Simulation summary

## TlGaCl6 (R-3)
BLYP results
remark: doubtful
hole mass (harmonic mean over directions): 1.008 m_e

## TiRu2 (P-6m2)
HSE06 results
calculated band gap: 0.00 eV

## LaPt3B (P4mm)
HSE06 results
calculated band gap: 0.00 eV

## CaNi2LiZn2 (P-3m1)
MACE-MPA-0 (machine-learned potential) results
shear modulus (Hill average): 22.11 GPa
Young's modulus (Hill average): 58.11 GPa
elastic constant C11: 102.8 GPa
elastic constant C12: 55.23 GPa
elastic constant C13: 31.84 GPa
elastic constant C33: 57.94 GPa

## Fr2ZnF4 (I4/mmm)
HSE06 results
volume: 20.5 Å³/atom

## W3Nb (Ama2)
PBEsol results
resistivity at 300 K: 31.3 μΩ cm

## Fe3PtB2 (Fmm2)
HSE06 results
formation energy: -0.17 eV/atom

## Hf2ZrTi3N6 (C2/m), -1.6% uniaxial strain along [100]
r2SCAN+SOC results
volume: 10.6 Å³/atom

## CrNiO3 (R-3)
MS1 results
volume: 9.5 Å³/atom

## ordered Si0.5Ge0.125Sn0.375 (P2), +1.2% uniaxial deformation along [001]
HSE12s results
remark: doubtful
calculated band gap: 0.21 eV

## Sn2Pb2CGe3 (Pmm2)
AM05 results
remark: doubtful: it includes the strain energy of another functional's geometry
formation energy: 0.53 eV/atom

## Al5N2As3 (Cm)
PET-OMAD-S (machine-learned potential) results
lowest optical phonon at the zone centre (negative if imaginary): 88.88 cm⁻¹